Calculated properties

hybrid DFT (HSE06) run on α-alumina, Ir interstitial, charge 0, spin 1/2, about C1 symmetry, nucleus: O with 4 Al at 1.90 to 2.00 Å and 1 Ir at 2.48 Å, 2.48 Å from the atom with the most spin (remark: this charge is never the stable one; the sign means little, as η is near 1) finished: ¹⁷O NQCC = -1.41 MHz, asymmetry parameter of the electric-field-gradient (EFG) tensor = 0.92
r2SCAN on HSE06 geometries run on orthorhombic hafnium oxide in Pca2_1, Sr on the Hf site complexed with Sr on the Hf site, charge -1, spin 1/2, about C1 symmetry, nucleus: O with 1 O at 1.46 Å, 2 Hf at 2.08 to 2.56 Å and 2 Sr at 2.38 to 2.51 Å, part of the defect, 3.41 Å from the atom with the most spin (remark: the electron may be partly the host's own) finished: ¹⁷O NQCC = -19.2 MHz, spin density integrated over the atom's Voronoi cell = 0.000 electrons
r2SCAN on HSE06 geometries run on HZO in Pc, La on the Hf site complexed with Sc on the Hf site, polar orthorhombic phase, Hf and Zr in alternate (001) planes, charge -1, spin 1/2, about C1 symmetry, nucleus: O with 1 O at 2.08 Å, 1 Zr at 2.09 Å, 1 Sc at 2.10 Å and 1 La at 2.31 Å, with the most spin (remark: this charge is never the stable one) finished: ¹⁷O NQCC = -8.26 MHz, spin density integrated over the atom's Voronoi cell = 0.499 electrons
r2SCAN on HSE06 geometries run on monoclinic zirconia in P2_1/c, Ga on the Zr site complexed with La on the Zr site, charge -1, spin 1/2, about C1 symmetry, nucleus: O with 1 Ga at 1.93 Å, 1 O at 2.12 Å, 1 Zr at 2.13 Å and 1 La at 2.48 Å, 2.12 Å from the atom with the most spin (remark: this charge is never the stable one; the sign means little, as η is near 1) finished: ¹⁷O NQCC = 6.41 MHz